First-principles data

the reaction RhCp(CO)2* → Rh(CO)2* + (Cp)* on Rh(211) precovered with 7.9 O per nm², 1.78 nm² cell
functional: harmonic transition-state theory on r²SCAN+rVV10//rev-vdW-DF2
remark: the same calculation in rev-vdW-DF2 missed its lab check on clean surfaces' barriers; the layer rearranges into a higher form than its reference, and a lower one may exist; an adsorbate's ring lies on the surface, and has nearly left its metal; the slab's lower magnetic state isn't used; may be too fast, as any rise to the separated fragments isn't counted
log10 of the forward rate constant in s⁻¹ (200 °C): 5.5
log10 of the forward rate constant in s⁻¹ (300 °C): 6.9
log10 of the forward rate constant in s⁻¹ (400 °C): 7.8

Ru-site Ta in amorphous Ru80P20, mean value over the sites sampled
functional: RPBE on r²SCAN geometries
remark: not checked against measurements; a learned potential made the glass; sites were chosen for an easy hop of the host's atom
binding energy to a neighbouring Ru vacancy (positive if they attract): 0.15 eV
barrier to hop into a neighbouring Ru vacancy: 0.52 eV

CH3CH2OH* → CH3CH2O* + H* on EtCp-precovered Ir(111) (1.9 EtCp/nm²), simulation cell of 1.61 nm² in the surface plane
functional: rev-vdW-DF2
remark: this method missed its lab check on clean surfaces' barriers
activation barrier from the adsorbed reactant: 0.70 eV
reverse activation barrier from the separately adsorbed products: 0.52 eV

non-crystalline Si2N2O with functional groups at areal densities of 1.7 nm⁻² (NH2), 3.4 nm⁻² (OH) and 3.4 nm⁻² (NH), etch step (*N)(*O)2Si(NH2) + HF(g) + HF(g) → (*N)(*O)SiF(NH2) + *OH + HF(g) (HF breaking the Si-O back bond, with a second HF as the proton's relay), central Si with r(Si–O) = 1.63, 1.64 Å and r(Si–N) = 1.71, 1.72 Å before reaction, scissile bond 1.63 Å, A_cell = 1.18 nm²
functional: HSE06-D3(BJ)//r²SCAN+rVV10
remark: one patch of a glass that a learned potential made; one site of one small amorphous model; the surface is metastable, as it has a lower form
calculated gap of the thin slab with its surface states (before the step): 5.19 eV
highest occupied level of the slab (before the step, relative to vacuum): -6.25 eV
lowest unoccupied level of the slab (before the step, relative to vacuum): -1.06 eV

monoclinic hafnia, Ti_Hf–H_i pair, net spin moment: 1 μB for charge -2, 2 μB for charge -3
functional: r²SCAN
remark: the pair isn't bound at some charges; one charge would lose its carrier to a band; such energies were too low in their lab check
vertical photoionization energy (electron release from charge -3): 0.76 eV

α-cristobalite SiO2 cut along the (101) plane and hydroxylated to 4.9 Q³ Si–OH groups per nm², etch step (*NH)SiF2(CH3) + H2O(g) → *NH2 + SiF2(CH3)(OH)(g) (H2O breaking the last Si-N back bond), periodic slab with a lateral area of 1.63 nm²
functional: transition-state theory on RPBE//r²SCAN+rVV10
remark: r2SCAN+rVV10 missed its lab check on barriers
log10 of the rate of crossing the barrier in s⁻¹ (from the gas at 1 Torr, per free site, 25 °C): -15.0
log10 of the rate of crossing the barrier in s⁻¹ (from the gas at 1 Torr, per free site, 250 °C): -7.7
log10 of the rate of crossing the barrier in s⁻¹ (from the gas at 1 Torr, per free site, 600 °C): -3.7
log10 of the rate constant of crossing the barrier in s⁻¹ (from the adsorbed state, 25 °C): -7.7
log10 of the rate constant of crossing the barrier in s⁻¹ (from the adsorbed state, 250 °C): 1.1

an intermediate of the gas-phase silylation Rh(MeCp)(chd) + SiH4 → Rh(SiH3)(chd) + MeCpH, singlet, whose only reacting bonds are the old Rh-C and the new Rh-Si, off the path; MeCpH: 1-methylcyclopentadiene, chd: 1,3-cyclohexadiene
functional: ωB97X-D3(BJ)
H-C distance (bond that the reaction forms): 2.83 Å
H-C Mayer bond order (bond that the reaction forms): 0.06

(Ga, P) co-doped rutile TiO2 with 1 Ga and 1 P on Ti sites in 16 formula units, relaxed to zero stress, lowest-energy configuration sampled, SG P1
functional: HSE06 on r²SCAN+rVV10 geometries
remark: not checked against measurements; the rutile cell can't hold a distortion that may lower it
calculated band gap: 3.56 eV

amorphous In-Ga-Zn oxide (In:Ga:Zn = 4:1:1), In atom (bonded to 5 O; 3.60 Å from the defect) at interstitial H (charge +1; as a hydroxyl; nearest metals In at 2.5 Å, Zn at 2.5 Å, In at 2.6 Å, In at 2.8 Å and In at 3.0 Å)
functional: HSE06 on r²SCAN geometries
remark: such values missed their lab check, which had only other elements; a learned potential made the glass; the sign means little, as η is near 1
quadrupole coupling C_Q of ¹¹⁵In: 203 MHz

WS2 monolayer on a polar single-layer CuBiP2S6 substrate, 2×2 overlayer on a 1×1 polar substrate strained to fit, Cu side up, substrate P↑ (toward WS2)
functional: optB86b-vdW
remark: not checked against measurements; this method probably binds layers somewhat too strongly
interlayer binding energy: 20.79 meV/Å²

missing oxygen atom with 2 added hydrogen atoms near the Si(001)/Si4O5N2 interface, 0.3 angstroms inside the Si4O5N2 (amorphous) from interface 1
functional: HISS
remark: one site in one model; one charge is only metastable; the passivant doesn't stay bonded at the defect; its depth differs with its charge; the same calculation in HSE06 missed its lab check
transition level above valence band of Si (+2/+1): -0.41 eV

VSi2 (P6222), interstitial N, under 1 bar of N2, if no compound forms
functional: r²SCAN
remark: not checked against measurements
log10 of the solubility in N atoms per host atom (100 °C): -28.7
log10 of the solubility in N atoms per host atom (400 °C): -18.0
log10 of the solubility in N atoms per host atom (800 °C): -13.1